Q: What does GGA-PBEsol give for CrNi6Ti (space group Pmm2, orthorhombic)?
A: The net magnetic moment μ is 0.00 μ_B/atom.

Task: estimate the PET-OMAD-S (machine-learned potential) result for Br3ClCs2Ge (space group Immm, orthorhombic) (-2% biaxial strain in the (001) plane).
Answer: cell volume per atom 34.9 Å³ per atom

Q: What does PET-OMAD-S (machine-learned potential) give for BaIrRhSn2 (space group I-4m2, tetragonal)?
A: The E_form is -0.49 eV/atom.

Task: estimate the HSE result for TiAlTa2O8 (space group I-4) (remark: doubtful: it includes the strain energy of another functional's geometry).
Answer: E_form -2.99 eV/atom

Q: What does r²SCAN give for CoAu2SnIn (space group P3m1) (spins alternating (10-10) planes)?
A: The net magnetic moment μ is 0.00 μ_B/atom.

Q: What does N12 give for SSn5Te4 (space group Imm2, orthorhombic) (+1.5% biaxial strain in the (100) plane)?
A: The cell volume per atom is 31.6 Å³ per atom.

Q: What does r²SCAN give for Cu3Pd5 (space group P4/mmm, tetragonal)?
A: The cell volume per atom is 13.7 Å³ per atom.

Q: What does HSE06+BSE give for Br4Si (space group I-43m, cubic) (at 0.5 GPa)?
A: The exciton binding energy (lowest direct state) is 1.801 eV, the excitation energy of the lowest-lying bright excitonic state is 4.485 eV and the n at 589 nm including e–h interaction is 1.842.